DFT results

Pt(MeCp)Me3 adsorbed on hydroxylated rutile SnO2(110), with 4.7 terminal OH and 4.7 bridging OH per nm², coverage 0.78 per nm², intact; r2SCAN+rVV10 (remark: the gap nearly closes, so it's sensitive to the cell and method); Bader net charge on the adsorbed molecule or its fragments 0.04 e; E_vac(after adsorption) − E_vac(before adsorption) -0.12 eV
2,2,6,6-tetramethyl-3,5-heptanedione (enol) adsorbed on amorphous HfO2 with 6.7 OH per nm², non-dissociative adsorption, θ = 0.42 nm⁻²; r2SCAN+rVV10 (remark: one small patch, and a learned potential made the glass); Bader net charge on the adsorbed molecule or its fragments -0.02 e; E_vac(after adsorption) − E_vac(before adsorption) -0.45 eV
NF3 adsorbed on bare TiN(100), coverage 0.86 per nm², intact; r2SCAN+rVV10 (remark: the program warned about an electronic state; at best metastable, as a reacted form is lower in r2SCAN+rVV10); Bader net charge on the adsorbed molecule or its fragments -0.11 e; ΔΦ 0.00 eV
amorphous SiO2 bearing 4.1 Si-CH3 per nm², with adsorbed HfI4, non-dissociative adsorption, θ = 0.69 nm⁻²; r2SCAN+rVV10 (remark: one small patch, and a learned potential made the glass; at best metastable, as a reacted form is lower in r2SCAN+rVV10); Bader net charge on the adsorbed molecule or its fragments 0.01 e; E_vac(after adsorption) − E_vac(before adsorption) 1.10 eV
AlMe2Cl adsorbed on bare Ni(100), coverage 1.04 per nm², intact; r2SCAN+rVV10 (remark: at best metastable, as a reacted form is lower in r2SCAN+rVV10); Bader net charge on the adsorbed molecule or its fragments 0.40 e; ΔΦ -0.13 eV; absolute Hirshfeld spin moment of the adsorbate 0.07 Bohr magnetons
SiH2Cl(ads) on Rh(211); rev-vdW-DF2 (remark: a bond is so stretched that an adsorbate may be little more than its pieces; some starts fell apart, so it may be short-lived); net adsorbate charge (Bader partitioning of the electron density) 0.43 e; adsorption-induced work function change at a coverage of one adsorbate per 1.07 nm² -0.02 eV; highest harmonic wavenumber of the adsorbate 2131 cm^-1
HF on Si(100)-(2×1) with each dimer atom capped by a single Cl, non-dissociative adsorption, θ = 0.85 nm⁻²; r2SCAN+rVV10; Bader net charge on the adsorbed molecule or its fragments -0.06 e; E_vac(after adsorption) − E_vac(before adsorption) -0.12 eV
CH3N(CH3)CHC(CH3)(O)O(ads) on Cu(111); rev-vdW-DF2; net adsorbate charge (Bader partitioning of the electron density) -0.66 e; adsorption-induced work function change at a coverage of one adsorbate per 0.9 nm² -1.74 eV; highest harmonic wavenumber of the adsorbate 3089 cm^-1